Calculated properties

[r²SCAN with semicore states] amorphous InGaZnO4 with a low mass density of 4.75 g cm⁻³, O atom (bonded to 2 In, 1 Ga and 1 Zn at 2.08 to 2.12 Å), melt-quench model no. 6, without defects (remark: such values missed their lab check; a learned potential made the glass): ¹⁷O QCC (C_Q) = 2.87 MHz